First-principles data

With r2SCAN+rVV10//rev-vdW-DF2, we obtain for the reaction Ni(CH2CHCH2)(Cp)* → Ni(CH2CHCH)(Cp)* + H* on Al/Ni-terminated NiAl(110) precovered with 12.8 Al per nm² (0.94 nm² cell) (remark: the same calculation in rev-vdW-DF2 missed its lab check on clean surfaces' barriers; the surface itself rearranges; the clean surface was searched harder than the layer; it binds differently on the clean surface) an E<sub>TS</sub>(covered) − E<sub>TS</sub>(clean), both relative to the gas phase of -1.23 eV.

With r2SCAN+rVV10//rev-vdW-DF2, we obtain for the splitting of surface-bound HCHO into surface-bound CH<sub>2</sub> and one O adatom on Ru(0001) with C6H5C2H5 preadsorbed at an areal density of 1.3 nm⁻² (1.59 nm² cell, PhEt: ethylbenzene) (remark: the same calculation in rev-vdW-DF2 missed its lab check on clean surfaces' barriers; the clean surface's cell may differ in width) an E<sub>TS</sub>(covered) − E<sub>TS</sub>(clean), both relative to the gas phase of 0.06 eV.

With optB88-vdW//rev-vdW-DF2, we obtain for the reaction Rh(MeCp)(chd)* → Rh(cyclo[CH2CHCHCHCHCH])(MeCp)* + H* on Rh(211) precovered with 7.9 NH per nm² (1.78 nm² cell, chd: 1,3-cyclohexadiene) (remark: the same calculation in rev-vdW-DF2 missed its lab check on clean surfaces' barriers; the barrier may be too low, as DFT didn't follow the whole path; it binds differently on the clean surface; the clean surface's value is doubtful) an E<sub>TS</sub>(covered) − E<sub>TS</sub>(clean), both relative to the gas phase of 3.89 eV.

With r2SCAN+rVV10//rev-vdW-DF2, we obtain for the Langmuir–Hinshelwood step BH<sub>3</sub>* + F* → BH<sub>2</sub>* + HF* on the (211) surface of Ir precovered with 12.8 F per nm² (1.09 nm² cell) (remark: the same calculation in rev-vdW-DF2 missed its lab check on clean surfaces' barriers; the layer rearranges into a higher form than its reference, and a lower one may exist; it binds differently on the clean surface; the clean surface's value is doubtful) an E<sub>TS</sub>(covered) − E<sub>TS</sub>(clean), both relative to the gas phase of 1.43 eV.

Calculations on the reaction MoO2(acac)2* → MoO2(CH3C(O)CHC(CH2)O)(acac)* + H* on Mo(321) precovered with 7.8 H per nm² (1.67 nm² cell, acac: acetylacetonate) with optB88-vdW//rev-vdW-DF2 (remark: the same calculation in rev-vdW-DF2 missed its lab check on clean surfaces' barriers; the barrier may be far too high, as the path may not begin at the reactant's lowest pose; the clean surface was searched harder than the layer; further bonds break past the saddle) yield an E<sub>TS</sub>(covered) − E<sub>TS</sub>(clean), both relative to the gas phase of 1.23 eV.

Calculations on the reaction Ni(Cp)* → Ni* + (Cp)* on Ni/Si-terminated NiSi(111) precovered with 10.4 O per nm² (1.16 nm² cell) with rev-vdW-DF2 (remark: this method missed its lab check on clean surfaces' barriers; the layer has a lower arrangement that the search missed; the saddle has no imaginary mode on a rigid slab; the surface itself rearranges; counts from the reactant's rearranged layer; the top may be too high, as its layer is in a higher form than the reactant's; the search may have missed a lower arrangement of the layer; may include a further rebuilding of the surface) yield an E<sub>TS</sub>(covered) − E<sub>TS</sub>(clean), both relative to the gas phase of -0.02 eV.

With optB88-vdW//rev-vdW-DF2, we obtain for the elementary step SiH<sub>4</sub>* → SiH<sub>3</sub>* + H* on CoSi(100) (Co/Si termination, CO precoverage 3.4 nm⁻²) (1.17 nm² cell) (remark: the same calculation in rev-vdW-DF2 missed its lab check on clean surfaces' barriers; the clean surface's value is doubtful) an E<sub>TS</sub>(covered) − E<sub>TS</sub>(clean), both relative to the gas phase of 0.00 eV.

Calculations on the reaction SiH4* + Cl* → SiH3* + HCl* on Si-terminated tetragonal WSi2(112) precovered with 8.0 Cl per nm² (1.24 nm² cell) with r2SCAN+rVV10//rev-vdW-DF2 (remark: the same calculation in rev-vdW-DF2 missed its lab check on clean surfaces' barriers; the layer has a lower arrangement that the search missed; the barrier may be too high, as the path starts above the reactants' lowest state; the surface itself rearranges; the layer rearranges into a higher form than its reference, and a lower one may exist; may include a further rebuilding of the surface) yield an E<sub>TS</sub>(covered) − E<sub>TS</sub>(clean), both relative to the gas phase of 1.35 eV.

With optB88-vdW//rev-vdW-DF2, we obtain for the reaction Sc(Me-amd)Cp2* → ScCp2* + Me-amd* on Al/Sc-terminated Al3Sc(111) precovered with 2.0 Me-amd per nm² (2.03 nm² cell, Me-amd: N,N'-dimethylacetamidinate) (remark: the same calculation in rev-vdW-DF2 missed its lab check on clean surfaces' barriers; it binds differently on the clean surface; the clean surface's value is doubtful) an E<sub>TS</sub>(covered) − E<sub>TS</sub>(clean), both relative to the gas phase of 2.48 eV.